First-principles data

1. Cu4Pt5Fe [P4/mmm]: DFT (r2SCAN) 3d orbital population per Fe atom (occupied states) 6.5, DOS-weighted average of E − EF over occupied Fe 3d states -3.54 eV, 5d orbital population per Pt atom (occupied states) 9.1, DOS-weighted average of E − EF over occupied Pt 5d states -3.18 eV, 3d orbital population per Cu atom (occupied states) 9.7, DOS-weighted average of E − EF over occupied Cu 3d states -2.34 eV